Simulation summary

formula, system, method, mean length of its Mo-Mo bonds to the surface (before the kick) [Å], mean length of its F-Mo bonds to the surface (before the kick) [Å], mean Mo-F bond length within the group (before the kick) [Å], total Bader charge of the group (before the kick) [e], Bader charge of the kicked Mo (before the kick) [e], mean Bader charge of the Mo bonded to it (before the kick) [e]
initially clean Mo(100) with 15.2 F atoms added per nm², "recoil ejection of MoF3 from the surface, kick along the outward normal to the group MoF3 as a whole with ligands that it shared with its neighbours, which has 9 Mo-Mo and 3 F-Mo bonds to the surface and whose Mo lies 1.35 Å below the highest atom, 0.79 nm² cell at 0 K", r2SCAN, 2.96, 2.08, 2.09, -0.94, 0.89, 0.39